r2SCAN+rVV10 predicts that C₇H₈N₂OS (P2₁/c) has an average C Bader charge of 0.43 e, an average H Bader charge of 0.08 e, an average O Bader charge of -1.19 e, an average N Bader charge of -1.27 e and an average S Bader charge of 0.10 e. r2SCAN+rVV10 gives As₂Ba₄BrCl (P2/m) an average Ba Bader charge of 1.37 e, an average As Bader charge of -1.87 e, an average Br Bader charge of -0.85 e and an average Cl Bader charge of -0.88 e.